Calculations on a Hf atom (in Cl2Hf; bonded to 2 Cl, and to 2 O of the surface) of the adsorbed product of the step O-H* + O-HfCl3* → (O)2HfCl2* + HCl (earlier: HfCl4 binds at O-H and loses Cl as HCl) on amorphous SiO2 with 4.1 OH per nm² (coverage 0.69 per nm²) with r²SCAN ΔSCF on r²SCAN+rVV10 geometries (remark: its lab check passed, but had no case like this; one small patch, and a learned potential made the glass; the surface is metastable, as it has a lower form; its calibration, in a metal, may not carry over; the product may have lower forms; less sure for a transition metal in a compound) yield a binding energy E<sub>b</sub> of the hafnium 4f7/2 level with respect to the vacuum level of the surface without adsorbates (calibrated to one measured line) of 23.32 eV.
Calculations on gaseous PtOCl (name: chlorooxoplatinum) with ωB97M-V//ωB97X-D3(BJ) (remark: not checked against measurements; a ground state's spin is unsure; spin-contaminated) yield an ionization energy without geometry relaxation of 10.54 eV, an adiabatic ionisation energy of 10.53 eV, an EA (vertical) of 3.03 eV and an AEA of 3.57 eV.
With PBE0-D3(BJ)//ωB97X-D3(BJ), we obtain for the gas-phase dissociative electron attachment e⁻ + LaCl2(NMe2) → LaCl(NMe2)⁻ + Cl (remark: not checked against measurements) a thermochemical reaction threshold ΔE(0 K) of 4.56 eV.
With r2SCAN, we obtain for Hf-substituted R3m InGaZnO<sub>4</sub> (Ga-site fraction 6.25%, dopant density 7.7×10²⁰ cm⁻³) (crystal with Ga and Zn in separate layers, periodic array of neutral dopants, at the undoped r2SCAN lattice, no spin-orbit coupling) (remark: the same calculation in HSE06 missed its lab check) a Fermi level relative to the valence band maximum of 2.770 eV, an increase in the optical gap ΔE<sub>g</sub>,opt of 1.030 eV, an electron conductivity effective mass of 0.397 mₑ and a bare plasma energy of 1.63 eV.
Calculations on the Sb<sub>Si</sub> defect in MnP-type NiSi with RPBE (remark: not checked against measurements) yield an Ω<sub>rel</sub> of 11.1 Å3, a slope of the defect formation energy versus biaxial strain in the (001) plane (tensile positive) of -146 meV/% and a formation energy change per unit tensile strain under [100] uniaxial stress of -31 meV/%.
With r2SCAN, we obtain for a Zn atom (bonded to 4 O; 3.51 Å from the defect) at interstitial H (charge +1; as a hydroxyl; nearest metals Zn at 2.4 Å, Zn at 2.5 Å, In at 2.6 Å, In at 2.8 Å and Ga at 3.3 Å) in amorphous InGaZnO<sub>4</sub> cooled from the melt at 3 K/ps (remark: not checked against measurements; a learned potential made the glass; without the cell's charged background, about 0.2 eV higher per unit of positive charge; with the core hole its sign may differ) an initial-state ΔBE(Zn 1s) vs. the Zn mean in the defect-free film of 0.15 eV and an initial-state Zn 1s core-level binding energy shift relative to the same atom in the defect-free structure of -0.06 eV.
Calculations on the reaction [C2H3O2]* + Mo(C6H6)2 → [C2H3O2]Mo(C6H6)* + C6H6 at a full inhibitor layer of acetic acid (bound by AcOH + NH2* → C2H3O2* + NH3; 4.3 per nm²), less one molecule per cell, on a-Si<sub>3</sub>N<sub>4</sub> slab terminated by NH<sub>2</sub> (4.3 nm⁻²) and NH (4.3 nm⁻²) (1.16 nm² cell, gas at 10 Pa) with transition-state theory on ωB97M-V//r²SCAN+rVV10 (remark: not checked against measurements; a structure isn't fully relaxed; from a constrained structure, not a true saddle; its edge-sharing tetrahedra may be unusually reactive; one patch of a glass that a learned potential made; the slab has a lower form; the true top may be higher; with estimated vibrations) yield a log10 of the reaction probability at 250 °C of -3.4.
Calculations on the Rh_Cu-C_i pair in cubic Cu (Fm-3m, #225) (108-site supercell) with r2SCAN (remark: not checked against measurements; only an order of magnitude, with no vibrational entropy) yield a log₁₀ K<sub>pair</sub> at 100 °C (dilute-limit equilibrium ratio of pair concentration to the product of isolated-solute concentrations, all per host atom) of 7.7 and a log₁₀ K<sub>pair</sub> at 400 °C (dilute-limit equilibrium ratio of pair concentration to the product of isolated-solute concentrations, all per host atom) of 4.6.
Calculations on a Zn atom (bonded to 4 O; to 5 O without the defect; 2.92 Å from the defect) at interstitial H (charge -1; as a hydroxyl; nearest metals Ga at 2.6 Å, In at 2.7 Å, In at 2.8 Å, In at 2.9 Å and Zn at 2.9 Å) in amorphous 1:4:1 indium-gallium-zinc oxide with LAK on r²SCAN geometries (remark: such values missed their lab check; a learned potential made the glass; metals trap two of the electrons, and in HSE06 such forms are almost never as stable as charge +1; includes a lasting rearrangement of the glass) yield a nuclear quadrupole coupling constant C_Q of ⁶⁷Zn of 21.6 MHz.
With r2SCAN, we obtain for manganese at the coincidence interface of copper (111) with silicon-terminated 3C-SiC(111) (one solute atom per 0.72 nm², matched at 13:9 surface cells, rotated by 13.9°, SiC strained by -1.4% and -1.4%) (remark: this method missed its lab check; an idealized interface, with no sites tried inside the SiC; may not be fully relaxed; the conductor would break within itself first; includes a transfer of charge that parted faces wouldn't have) a Rice-Wang strengthening energy per solute atom (positive = strengthening, negative = embrittling), solute remaining on the SiC surface of 0.11 eV and a segregation-induced change in W<sub>sep</sub> per unit area (solute staying on the SiC fracture surface) of 0.02 J m⁻².
With rev-vdW-DF2, we obtain for Al(N(CH3)2)F adsorbed on Al/Rh-terminated RhAl(110) (remark: this method missed its lab check) a formation energy with Al(s), CH<sub>4</sub>(g), NH<sub>3</sub>(g), HF(g) and H<sub>2</sub>(g) as reference species of -1.92 eV.
Calculations on gaseous SiMe(SiH3) (name: methyl(silyl)silicon) with ωB97M-V without VV10//ωB97X-D3(BJ) (remark: not checked against measurements) yield an α<sub>iso</sub> (static, electronic) of 12.0 Å3.
With B2GP-PLYP-D3(BJ)//ωB97X-D3(BJ), we obtain for the dissociation of gaseous CF<sub>3</sub>CF=CHF into CF<sub>3</sub>CCHF and F (parent molecule: (Z)-1,2,3,3,3-pentafluoropropene) (remark: not checked against measurements) a bond dissociation energy at 0 K of 5.15 eV.
Calculations on gaseous SiH(OSiH3) (name: hydrido(siloxo)silicon) with ωB97M-V without VV10//ωB97X-D3(BJ) yield a molecular dipole moment of 0.68 D.
With G0W0 from r²SCAN + r²SCAN relaxation energies, we obtain for the Ni<sub>Si</sub> defect in 3C-SiC (remark: less sure for a partly filled d or f shell; not converged with the cell's size; not checked against measurements) a (2+/+) double donor level above the valence band of 0.40 eV.
With PBE0-D3(BJ)/SMD//B3LYP-D4, we obtain for the aqueous oxidation of the Si-Ge bond of SiH2F-GeH3 (a cluster model of SiGe) by peracetic acid (3 further explicit waters, etchant at 1 mol/L, multistep oxidation) (remark: this method missed its lab check; ωB97M-V's barriers for Ge and SiGe are far above those from measured etch rates) a Δ‡G at 25 °C (greatest increase from the reactants or any preceding local minimum) of 59.1 kJ/mol and a log10 of the pseudo-first-order Eyring rate constant per bond in s⁻¹ at 25 °C and 1 mol/L etchant of 2.4.